DFT results

crystal; symmetry; method; result
GaScZn2; P4/mmm; r2SCAN meta-GGA; "nearest neighbours (Sc–Ga) 2.83 Å; nearest neighbours (Zn–Zn) 2.83 Å"
Y8CTe4S3; R-3m; r2SCAN meta-GGA; "nearest neighbours (Y–C) 2.54 Å; nearest neighbours (Y–S) 2.73 Å; nearest neighbours (Y–Te) 3.08 Å"
CuMn3Sn2S8; R3m; r2SCAN meta-GGA; "nearest neighbours (Cu–S) 2.28 Å; nearest neighbours (Mn–S) 2.43 Å; nearest neighbours (Sn–S) 2.44 Å"
Ba6P2BrCl3; C2/m; r²SCAN+rVV10; "nearest neighbours (Ba–P) 3.06 Å; nearest neighbours (Ba–Cl) 3.18 Å; nearest neighbours (Ba–Br) 3.29 Å"
Br6Cs2Li2Sn; C2/m; r²SCAN+rVV10; "nearest neighbours (Li–Br) 2.39 Å; nearest neighbours (Sn–Br) 2.95 Å; nearest neighbours (Cs–Br) 3.62 Å"
Cu2WO4; P-1; r2SCAN meta-GGA; "nearest neighbours (W–O) 1.74 Å; nearest neighbours (Cu–O) 1.84 Å"
C8H18N2O9; P2/c; r²SCAN+rVV10; "nearest neighbours (H–O) 0.98 Å; nearest neighbours (H–N) 1.03 Å; nearest neighbours (C–H) 1.09 Å; nearest neighbours (C–O) 1.22 Å"
K2PmS4Sm; P2/m; r²SCAN+rVV10; "nearest neighbours (Sm–S) 2.82 Å; nearest neighbours (Pm–S) 2.83 Å; nearest neighbours (K–S) 3.18 Å"
Br8K6Mg; Fm-3m; r²SCAN+rVV10; "nearest neighbours (Mg–Br) 2.73 Å; nearest neighbours (K–Br) 3.23 Å"
Cs2TeO3 (cesium tellurite); P321; r²SCAN+rVV10; "nearest neighbours (Te–O) 1.86 Å; nearest neighbours (Cs–O) 2.95 Å"
Ti6BP2; P-62m; r2SCAN meta-GGA; "nearest neighbours (Ti–B) 2.31 Å; nearest neighbours (Ti–P) 2.55 Å"
As2GeNaRb2; Ibam; r²SCAN+rVV10; "nearest neighbours (Ge–As) 2.63 Å; nearest neighbours (Na–As) 2.96 Å; nearest neighbours (Rb–As) 3.48 Å"
Mg2Ag4In; P1; r2SCAN meta-GGA; "nearest neighbours (Mg–Ag) 2.72 Å; nearest neighbours (Ag–Ag) 2.78 Å; nearest neighbours (Ag–In) 2.78 Å"
K2Mg(SO4)2·6H2O; P21/c; r2SCAN meta-GGA; "nearest neighbours (H–O) 0.98 Å; nearest neighbours (S–O) 1.48 Å; nearest neighbours (Mg–O) 2.02 Å; nearest neighbours (K–O) 2.71 Å"
Cs3SbSe4; Pnma; r²SCAN+rVV10; "nearest neighbours (Sb–Se) 2.48 Å; nearest neighbours (Cs–Se) 3.48 Å"
Ba7Pd4Au; Cm; r2SCAN meta-GGA; "nearest neighbours (Ba–Pd) 3.11 Å; nearest neighbours (Ba–Au) 3.26 Å"